* monoclinic BiCuO3 in P21/c: DFT (r2SCAN) u_rms(O) along a at 298 K 0.094 Å, rms displacement of O along the b axis at 298 K 0.094 Å, u_rms,∥c(O, 298 K) 0.117 Å
* Mn4GeSe8 in F-43m, at 300 K: DFT (r2SCAN) frequency below which phonons contribute 50% of κL 28 1/cm, frequency below which phonons contribute 90% of κL 94 1/cm
* hexagonal YAgSn in P63mc: HSE06 + SOC relaxation-time-normalized electrical conductivity of the undoped crystal at room temperature 73 ×10¹⁸ per Ω m s, relaxation-time-normalized electrical conductivity of the undoped crystal at 600 K 73 ×10¹⁸ per Ω m s, relaxation-time-normalized electrical conductivity of the undoped crystal at 900 K 74 ×10¹⁸ per Ω m s
* rhombohedral Ba2NCl in R-3m: r2SCAN+rVV10 vibrational free energy at 50 K 24 meV atom⁻¹, vibrational free energy at 100 K 19 meV atom⁻¹, vibrational free energy at 200 K -6 meV atom⁻¹, vibrational free energy at 298 K -42 meV atom⁻¹, vibrational free energy at 600 K -197 meV atom⁻¹, vibrational free energy at 1000 K -461 meV atom⁻¹
* orthorhombic SrCa2Te3 in Immm, free carriers (electrons): HSE06 + SOC Seebeck coefficient at 900 K and a carrier concentration of 1e+18 cm⁻³ -620 uV/K, Seebeck coefficient at 900 K and a carrier concentration of 1e+19 cm⁻³ -422 uV/K, Seebeck coefficient at 900 K and a carrier concentration of 1e+20 cm⁻³ -230 uV/K, Seebeck coefficient at 900 K and a carrier concentration of 1e+21 cm⁻³ -80 uV/K
* orthorhombic TaW in Imma: DFT (r2SCAN) percentage change in lattice constant a for a volume change of 1% 0.33, percent change in lattice parameter b per 1% change in volume 0.30, relative change in cell parameter c (%) for a relative volume change of 1% 0.38
* rhombohedral YAg3Te3 in R-3: r2SCAN and r2SCAN+rVV10 electronic dielectric constant 10.1, ionic dielectric constant 6.92, index of refraction (n) 3.18, linear birefringence 0.235, R (below Eg) 0.272, electronic polarisability 34.1 Å³ per formula unit
* monoclinic Cu2ZnGeTe2S2 in C2, p-type transport: HSE06 + SOC Seebeck coefficient at room temperature and a carrier concentration of 1e+18 cm⁻³ 467 uV/K, Seebeck coefficient at room temperature and a carrier concentration of 1e+19 cm⁻³ 281 uV/K, Seebeck coefficient at room temperature and a carrier concentration of 1e+20 cm⁻³ 137 uV/K, Seebeck coefficient at room temperature and a carrier concentration of 1e+21 cm⁻³ 54 uV/K